Calculated properties

rhombohedral Pb6HgSe3Te4 (R3m, no. 160) | PBEsol (remark: doubtful: the gap is so narrow that the bands may be inverted) | hole mass (harmonic mean over directions): 0.186 m_e
Rb2K2SrCa3Sb4 (Fmm2) | PBEsol (remark: doubtful: two programs disagree under PBEsol) | hole mass (harmonic mean over directions): 1.060 m_e
LaCuO2 (P63/mmc) | PBEsol (remark: doubtful: two programs disagree under PBEsol) | hole mass (harmonic mean over directions): 1.968 m_e
trigonal HfZr2S3Se3 (P3m1, no. 156) | EV93 | hole mass (harmonic mean over directions): 0.342 m_e
monoclinic NaHClBr (Cm, no. 8) | r²SCAN+D3(BJ) | hole mass (harmonic mean over directions): 1.763 m_e
trigonal ordered AlAs0.25Sb0.75 (P3m1, no. 156) | LDA | hole mass (harmonic mean over directions): 0.231 m_e | shear modulus (Hill average): 33.06 GPa | Young's modulus (Hill average): 83.65 GPa | elastic constant C11: 107.4 GPa | elastic constant C12: 39.11 GPa
rhombohedral Pb5SSe3Te (R3m, no. 160) | r²SCAN (remark: doubtful) | hole mass (harmonic mean over directions): 0.140 m_e
Au2CdSiS4 (I-42m) | r²SCAN+SOC | hole mass (harmonic mean over directions): 0.248 m_e
tetragonal SrSiAs2 (I-42d, no. 122) | mBEEF | hole mass (harmonic mean over directions): 0.353 m_e
rhombohedral Ca2PdSe (R-3m, no. 166) | mTASK (remark: doubtful) | hole mass (harmonic mean over directions): 0.239 m_e
rhombohedral LiSc2BiO6 (R3, no. 146) | PBEsol (remark: doubtful) | hole mass (harmonic mean over directions): 2.792 m_e
tetragonal Sr3In2O5Se (P4/mmm, no. 123) | HSE12s (remark: doubtful) | hole mass (harmonic mean over directions): 1.000 m_e
monoclinic ordered Hf0.25Zr0.75O2 (P2/m, no. 10) | PBEsol | hole mass (harmonic mean over directions): 1.979 m_e | shear modulus (Hill average): 96.61 GPa | Young's modulus (Hill average): 251.8 GPa | Poisson's ratio (Hill average): 0.303 | longitudinal speed of sound in a polycrystal: 7.340 km/s
Mg2Zn4SSe2Te3 (Pm) | r²SCAN+D4 (remark: doubtful) | hole mass (harmonic mean over directions): 0.338 m_e
Be5Se2Te3 (I-4m2) | PBEsol | hole mass (harmonic mean over directions): 0.319 m_e | shear modulus (Hill average): 44.59 GPa | Young's modulus (Hill average): 109.4 GPa | elastic constant C11: 134.1 GPa | elastic constant C12: 22.35 GPa
rhombohedral Mg2Zn3S3Te2 (R3m, no. 160) | r²SCAN+rVV10 | hole mass (harmonic mean over directions): 0.327 m_e